Calculated properties

Nb2CGe (R-3m, no. 166) was studied in LAK, where its density of states within about 0.2 eV of the Fermi level equals 0.551 states/eV per atom and its mean Fermi velocity equals 5.144 10⁵ m/s.
fcc Fe (Fm-3m) was studied in r2SCAN (remark: not the ground state), where its density of states within about 0.2 eV of the Fermi level equals 0.790 states/eV per atom, its mean Fermi velocity equals 4.481 10⁵ m/s, its spin polarisation near the Fermi level equals -66.93 % and its largest spin moment on one atom equals 2.905 μB. Experiment gives it an ordered moment of 0.7 μB (γ (fcc), for Fe, approximate, metastable γ-Fe at low temperature).
Within PBEsol, PbCdTe2 (R-3m) (remark: doubtful) is found to have a density of states within about 0.2 eV of the Fermi level of 0.106 states/eV per atom.
Within r2SCAN+rVV10, LaIrGe3 (I4mm, no. 107) (-1% equibiaxial strain in (001)) is found to have a density of states within about 0.2 eV of the Fermi level of 0.274 states/eV per atom.
Within PBE+D3(BJ), NbPtS4 (P2/m, no. 10) is found to have a density of states within about 0.2 eV of the Fermi level of 0.613 states/eV per atom.
C15 YAl2 (+1% equibiaxial strain in (001)) was studied in PBE, where its density of states within about 0.2 eV of the Fermi level equals 0.592 states/eV per atom, its energy relative to the unstrained cell equals 2.332 meV/atom and its mean in-plane stress, positive in tension equals 1.846 GPa.
Within PBE, InSb (P4/mmm, no. 123) is found to have a density of states within about 0.2 eV of the Fermi level of 0.500 states/eV per atom and a mean Fermi velocity of 9.942 10⁵ m/s.
HfTaC2 (R-3m) was studied in r2SCAN, where its density of states within about 0.2 eV of the Fermi level equals 0.213 states/eV per atom.
NiSc (Pm-3m, no. 221) (-1.5% equibiaxial strain in (001)) was studied in PBEsol (remark: doubtful: the k-mesh, or the interpolation on it, may be too coarse), where its density of states within about 0.2 eV of the Fermi level equals 0.638 states/eV per atom.
Ti3VAl2C2 (P3m1, no. 156) was studied in TPSS, where its density of states within about 0.2 eV of the Fermi level equals 0.421 states/eV per atom.
Within LDA, cubic ZrN (under uniaxial strain of -0.75% in the [001] direction) is found to have a density of states within about 0.2 eV of the Fermi level of 0.324 states/eV per atom and a mean Fermi velocity of 10.37 10⁵ m/s.
CdZnSi (P-6m2, no. 187) was studied in PBE, where its density of states within about 0.2 eV of the Fermi level equals 0.401 states/eV per atom.
Within PBE, NiAs-type ScTe (P63/mmc) (+2% biaxial strain in the (0001) plane) is found to have a density of states within about 0.2 eV of the Fermi level of 0.802 states/eV per atom, an energy relative to the unstrained cell of 3.405 meV/atom and a mean in-plane stress, positive in tension of 1.114 GPa.
CuZr (Cmcm, no. 63) was studied in MS2, where its density of states within about 0.2 eV of the Fermi level equals 0.899 states/eV per atom.
Within PBE, Ni2GeSi (Pmn21, no. 31) (-1% equibiaxial strain in (010)) is found to have a density of states within about 0.2 eV of the Fermi level of 0.260 states/eV per atom.
LaNi2Sn2 (I4/mmm, no. 139) (at 4 GPa) was studied in r2SCAN, where its density of states within about 0.2 eV of the Fermi level equals 0.734 states/eV per atom.
MnFe6Co (P4/mmm, no. 123) (-1% equibiaxial strain in (001)) was studied in PBEsol, where its density of states within about 0.2 eV of the Fermi level equals 0.929 states/eV per atom, its spin polarisation near the Fermi level equals 28.07 % and its largest spin moment on one atom equals 2.268 μB.
Within PBE+U, rutile WO2 (P42/mnm, no. 136) is found to have a density of states within about 0.2 eV of the Fermi level of 0.254 states/eV per atom.
D023 HfAl3 (I4/mmm, no. 139) was studied in LDA (VWN), where its density of states within about 0.2 eV of the Fermi level equals 0.284 states/eV per atom.
NiSi2 (I4/mcm) (+1.6% biaxial strain in the (001) plane) was studied in PBEsol, where its density of states within about 0.2 eV of the Fermi level equals 0.328 states/eV per atom, its energy relative to the unstrained cell equals 7.269 meV/atom and its mean in-plane stress, positive in tension equals 5.836 GPa.
Within PBE, dyscrasite (Ag3Sb) (Pmm2, no. 25) is found to have a density of states within about 0.2 eV of the Fermi level of 0.297 states/eV per atom and a mean Fermi velocity of 9.203 10⁵ m/s.
RuWO5 (I4mm) (at 3 GPa) was studied in rSCAN, where its density of states within about 0.2 eV of the Fermi level equals 0.362 states/eV per atom, its spin polarisation near the Fermi level equals -41.50 % and its largest spin moment on one atom equals 0.932 μB.
RbLi4La (P6/mmm, no. 191) (under uniaxial strain of -3% in the [0001] direction) was studied in PBEsol, where its density of states within about 0.2 eV of the Fermi level equals 0.885 states/eV per atom, its energy relative to the unstrained cell equals 1.534 meV/atom and its uniaxial stress, positive in tension equals -0.379 GPa.
hcp Li was studied in PBE, where its density of states within about 0.2 eV of the Fermi level equals 0.489 states/eV per atom.